| compound | symmetry | system | functional | remark | result |
|---|---|---|---|---|---|
| (110) MgIrIn4 surface | I4/mcm, tetragonal | - | DFT-r2SCAN | on the first side of (110), next to Ir | barrier to splitting gaseous CH4 in r2SCAN 1.192 eV; transition-state energy for splitting CH4 in r2SCAN 1.19 eV |
| Y12Ni6Sn | Im-3 | (110) surface | DFT-r2SCAN | on (110), C next to Y, H to Ni and Y | barrier to splitting gaseous CH4 in r2SCAN 0.59 eV; barrier to splitting adsorbed CH4 in r2SCAN 0.79 eV; transition-state energy for splitting CH4 in r2SCAN 0.59 eV; energy of CH4's fragments side by side in r2SCAN -1.25 eV |
| (101) rhodium diselenide surface | Pnma, orthorhombic | - | DFT-r2SCAN | on (101), C next to Rh, H to Rh and Se | barrier to splitting gaseous CH4 in r2SCAN 1.057 eV; transition-state energy for splitting CH4 in r2SCAN 1.06 eV |
| (102) AgHg2AlS4 surface | I-42m, tetragonal | - | DFT-r2SCAN | on (102), C next to Al, H to S | barrier to splitting gaseous CH4 in r2SCAN 1.139 eV; barrier to splitting adsorbed CH4 in r2SCAN 1.28 eV; transition-state energy for splitting CH4 in r2SCAN 1.14 eV; energy of CH4's fragments side by side in r2SCAN -0.05 eV |
| (20-1) Sr2PtZn3 surface | Cm, monoclinic | - | DFT-r2SCAN | on the first side of (20−1), C next to Sr, H to Pt and Sr | barrier to splitting gaseous CH4 in r2SCAN 0.876 eV; barrier to splitting adsorbed CH4 in r2SCAN 0.96 eV; transition-state energy for splitting CH4 in r2SCAN 0.88 eV |
| TiMnGa2 | P4/mmm | (111) surface | DFT-r2SCAN | on (111), next to Mn and Ti | barrier to splitting gaseous CH4 in r2SCAN 1.15 eV; transition-state energy for splitting CH4 in r2SCAN 1.15 eV |
| (110) Mg2CuZn surface | Fm-3m, cubic | - | DFT-r2SCAN | on (110), C next to Mg, H to Cu and Mg | barrier to splitting gaseous CH4 in r2SCAN 1.512 eV; barrier to splitting adsorbed CH4 in r2SCAN 1.64 eV; transition-state energy for splitting CH4 in r2SCAN 1.51 eV |
| (0001) CaCu2In surface | P63/mmc, hexagonal | - | DFT-r2SCAN | on the Ca side of (0001), C next to Ca, H to Ca and Cu | barrier to splitting gaseous CH4 in r2SCAN 1.098 eV; transition-state energy for splitting CH4 in r2SCAN 1.10 eV; energy of CH4's fragments side by side in r2SCAN -0.37 eV |
| Sc2AlB2 | Cmmm | (010) surface | DFT-r2SCAN | on the Sc side of (010), C next to Sc, H to B and Sc | barrier to splitting gaseous CH4 in r2SCAN 0.64 eV; energy of CH4's fragments side by side in r2SCAN -0.49 eV; transition-state energy for splitting CH4 in r2SCAN 0.64 eV |
| (101) AgZn2Al surface | Pmm2, orthorhombic | - | DFT-r2SCAN | on the ZnAl side of (101), C next to Al, H to Al and Zn | barrier to splitting gaseous CH4 in r2SCAN 1.818 eV; barrier to splitting adsorbed CH4 in r2SCAN 1.92 eV; transition-state energy for splitting CH4 in r2SCAN 1.82 eV; energy of CH4's fragments side by side in r2SCAN 0.86 eV |
| (210) YNiZn surface | Pnma, orthorhombic | - | DFT-r2SCAN | on (210), C next to Y, H to Ni and Y | barrier to splitting gaseous CH4 in r2SCAN 0.749 eV; barrier to splitting adsorbed CH4 in r2SCAN 0.99 eV; transition-state energy for splitting CH4 in r2SCAN 0.75 eV |
| Sc12Ni5Al | Immm | (110) surface | DFT-r2SCAN | on (110), next to Sc | barrier to splitting gaseous CH4 in r2SCAN 0.422 eV; barrier to splitting adsorbed CH4 in r2SCAN 0.66 eV; transition-state energy for splitting CH4 in r2SCAN 0.42 eV |